DFT-r2SCAN predicts that tetragonal InMg₃Pd₂ (P4/mmm, No. 123) has a 450 nm reflectance of 69 %, a 550 nm reflectance of 76 %, a 633 nm reflectance of 80 % and a 650 nm reflectance of 80 %. DFT-r2SCAN predicts that tetragonal AuGaMg₆ (I4/mmm, No. 139) has a 450 nm reflectance of 83 %, a 550 nm reflectance of 84 %, a 633 nm reflectance of 85 % and a 650 nm reflectance of 85 %. DFT-r2SCAN predicts that cubic Se₈SiTa₄ (F-43m, No. 216) has a 450 nm reflectance of 35 %, a 550 nm reflectance of 33 %, a 633 nm reflectance of 37 % and a 650 nm reflectance of 38 %. DFT-r2SCAN gives YRhCuGe2 (I-4m2) a 450 nm reflectance of 39 %, a 550 nm reflectance of 41 %, a 633 nm reflectance of 44 % and a 650 nm reflectance of 46 %. DFT-r2SCAN predicts that tetragonal AuNbZr₆ (I4/mmm, No. 139) has a 450 nm reflectance of 56 %, a 550 nm reflectance of 63 %, a 633 nm reflectance of 64 % and a 650 nm reflectance of 64 %. DFT-r2SCAN gives monoclinic Ni₃Sn₄ (C2/m, No. 12) a 450 nm reflectance of 50 %, a 550 nm reflectance of 54 %, a 633 nm reflectance of 57 % and a 650 nm reflectance of 57 %. r2SCAN+rVV10 predicts that monoclinic GaLa₄SSe₂ (P2/m, No. 10) has a 450 nm reflectance of 25 %, a 550 nm reflectance of 28 %, a 633 nm reflectance of 37 % and a 650 nm reflectance of 39 %. DFT-r2SCAN gives Sr6Ag5Au (Cmmm) a 450 nm reflectance of 52 %, a 550 nm reflectance of 42 %, a 633 nm reflectance of 37 % and a 650 nm reflectance of 37 %. DFT-r2SCAN gives monoclinic As₄Ca₂HfTa (P2/m, No. 10) a 450 nm reflectance of 31 %, a 550 nm reflectance of 36 %, a 633 nm reflectance of 40 % and a 650 nm reflectance of 41 %. r2SCAN+U gives BaLaNiO4 (I4mm) a 450 nm reflectance of 16 %, a 550 nm reflectance of 12 %, a 633 nm reflectance of 14 % and a 650 nm reflectance of 15 %. DFT-r2SCAN gives cubic CuFeTi₂ (Fm-3m, No. 225) a 450 nm reflectance of 51 %, a 550 nm reflectance of 49 %, a 633 nm reflectance of 44 % and a 650 nm reflectance of 44 %. DFT-r2SCAN predicts that LaRhPdSnSb (P4/nmm) has a 450 nm reflectance of 38 %, a 550 nm reflectance of 40 %, a 633 nm reflectance of 43 % and a 650 nm reflectance of 45 %.